Within r2SCAN+rVV10, ordered In₀.₅Al₀.₅Sb (space group P-4m2) is found to have a calculated least direct gap of 1.02 eV.
Within HSE06, AsO₃Sc (space group Pnma) is found to have a calculated least direct gap of 3.76 eV and a calculated band gap with spin-orbit coupling of 3.27 eV.